Computed values

[rev-vdW-DF2] activated complex for fluorine diffusion into the silicon-terminated (10-12) face of TaSi2, fluorine coverage 1.0 nm⁻², connecting the most favorable sites on the surface and at most 2.15 Å beneath it: height h of F above the top atoms of the bare surface = -1.40 Å, d_min(F–Si) = 1.75 Å, d_min(F–Ta) = 2.14 Å, QTAIM charge of F = -0.93 e
[rev-vdW-DF2] interstitial F atom beneath the CoSi2(111) surface with Si termination, least tightly bound of 2 adsorbed F per cell (4.0 per nm²), incorporated at its most favorable site up to 2.58 Å into the slab, with the others kept on the surface (remark: metastable, as a structure with a displaced host atom lies lower): height h of F above the top atoms of the bare surface = -2.30 Å, d_min(F–Si) = 1.73 Å, d_min(F–Co) = 1.94 Å, nearest-neighbor F–F distance between this atom and the rest of the layer = 5.31 Å, QTAIM charge of F = -0.90 e
[rev-vdW-DF2] atomic F on the Pt(111) surface, 2.1 F atoms/nm², most stable site: height h of F above the top atoms of the bare surface = 2.03 Å, d_min(F–Pt) = 1.98 Å, QTAIM charge of F = -0.52 e
[rev-vdW-DF2] substitutional F at a top-layer Al site of the Al-terminated γ-TiAl(110) surface, F ends up off the lattice site after optimization, indexed with 4 atoms per unit cell: height h of F above the top atoms of the bare surface = 0.28 Å, deviation of the fluorine atom from the regular lattice position = 2.37 Å, d_min(F–Al) = 1.92 Å, d_min(F–Ti) = 2.16 Å, QTAIM charge of F = -0.90 e, maximal displacement magnitude among host atoms = 0.25 Å
[rev-vdW-DF2] substitutional F at a site 5.2 Å below the Rh(110) surface: height h of F above the top atoms of the bare surface = -4.77 Å, deviation of the fluorine atom from the regular lattice position = 0.46 Å, d_min(F–Rh) = 2.19 Å, QTAIM charge of F = -0.66 e, maximal displacement magnitude among host atoms = 0.06 Å
[rev-vdW-DF2] substitutional F at a top-layer Si site of the Si-terminated tetragonal MoSi2(112) surface, fluorine relaxes away from the ideal site: height h of F above the top atoms of the bare surface = 0.86 Å, deviation of the fluorine atom from the regular lattice position = 2.11 Å, d_min(F–Si) = 1.66 Å, QTAIM charge of F = -0.87 e, maximal displacement magnitude among host atoms = 0.27 Å
[rev-vdW-DF2] substitutional F at a site 2.1 Å below the Mo(110) surface, fluorine relaxes away from the ideal site (remark: metastable, as the impurity lies over 1 eV lower away from the site): height h of F above the top atoms of the bare surface = -2.85 Å, deviation of the fluorine atom from the regular lattice position = 1.04 Å, d_min(F–Mo) = 2.20 Å, QTAIM charge of F = -0.78 e, maximal displacement magnitude among host atoms = 0.16 Å
[rev-vdW-DF2] F in place of one Ni atom in the top plane of the Ni-terminated δ-Ni2Si(100) surface, axes b < a < c, F relaxes off the site: height h of F above the top atoms of the bare surface = 1.02 Å, deviation of the fluorine atom from the regular lattice position = 2.17 Å, d_min(F–Si) = 1.64 Å, QTAIM charge of F = -0.84 e, maximal displacement magnitude among host atoms = 0.24 Å
[rev-vdW-DF2] F in place of one Si atom 5.0 Å below the Ni/Si-terminated NiSi(010) surface, axes b < a < c: height h of F above the top atoms of the bare surface = -5.00 Å, deviation of the fluorine atom from the regular lattice position = 0.39 Å, d_min(F–Ni) = 2.08 Å, QTAIM charge of F = -0.73 e, maximal displacement magnitude among host atoms = 0.10 Å
[rev-vdW-DF2] TS for inward diffusion of F at Al(111), fluorine coverage 2.0 nm⁻², connecting the most favorable sites on the surface and at most 2.15 Å beneath it: height h of F above the top atoms of the bare surface = -0.45 Å, d_min(F–Al) = 2.03 Å, QTAIM charge of F = -1.16 e
[rev-vdW-DF2] F in place of one Mo atom 2.4 Å below the Si-terminated Mo3Si(110) surface: height h of F above the top atoms of the bare surface = -2.12 Å, deviation of the fluorine atom from the regular lattice position = 0.27 Å, d_min(F–Si) = 1.85 Å, d_min(F–Mo) = 2.18 Å, QTAIM charge of F = -0.88 e, maximal displacement magnitude among host atoms = 0.46 Å
[rev-vdW-DF2] F in place of one W atom 3.1 Å below the W(100) surface, F relaxes off the site: height h of F above the top atoms of the bare surface = -3.10 Å, deviation of the fluorine atom from the regular lattice position = 1.02 Å, d_min(F–W) = 2.24 Å, QTAIM charge of F = -0.78 e, maximal displacement magnitude among host atoms = 0.09 Å